formula & symmetry & case & theory & remark & result \\
\hline
KCu$_2$TaSe$_4$ & Ama2 & - & r²SCAN+rVV10 & - & mass per unit volume 5.43 g/cc; E$_{compound}$ − E$_{competing}$ phases -2 meV/atom; energy of cohesion 4.36 eV/atom \\
Heusler Co2FeGe & Fm-3m & - & r²SCAN+rVV10 & - & modulus of rigidity (G) 106 GPa; modulus of elasticity 273 GPa \\
Zn4Se3S & R3m & neutral Se vacancy, Se-rich & DFT (r2SCAN) & - & defect formation energy 3.77 eV \\
NaCo2Al9 & P6/mmm & - & DFT (r2SCAN) & - & atomic volume 17.0 Å^3/atom \\
MgRuB & Pnma & - & DFT (r2SCAN) & the magnetic order is undecided & magnetic moment 0.03 μB per atom \\
ZrTi$_2$Ga$_5$ (101) & I4/mmm & - & DFT (r2SCAN) & - & surface energy γ 1.53 J m-2 \\
Mn$_5$Ge & Cmmm & - & DFT (r2SCAN) & - & calculated electronic band gap 0.00 eV \\
Y4BS3 & R-3m & - & r²SCAN+rVV10 & - & bulk elastic modulus 92 GPa \\
Sc$_4$AsS$_2$ (130) & Cmcm & - & DFT (r2SCAN) & - & surface energy γ 0.90 J m-2 \\
Fe5CoAl6 & P2/m & - & DFT (r2SCAN) & - & bulk elastic modulus 118 GPa \\
ScHf$_6$N & C2/c & - & DFT (PBEsol) & - & atomic volume 19.5 Å^3/atom \\
Ba$_3$SrNb$_2$O$_9$ & P-3m1 & - & DD-RSH-CAM with spin-orbit coupling & - & calculated electronic band gap 5.69 eV \\
erbium chromite (ErCrO$_3$) & Pnma & - & DFT (r2SCAN) & - & modulus of rigidity (G) 109 GPa; modulus of elasticity 279 GPa \\
Y3IrO6 & R-3 & (21-31) surface & DFT (r2SCAN) & may be polar & surface energy γ 1.35 J m-2 \\
Fe$_7$Ni$_3$ (40-1) & C2/m & - & DFT (r2SCAN) & - & surface energy γ 2.35 J m-2 \\
Al$_2$Hf$_5$N$_3$ & R-3m & neutral V$_\text{Al}$, Al-rich & DFT (r2SCAN) & - & defect formation energy 3.59 eV \\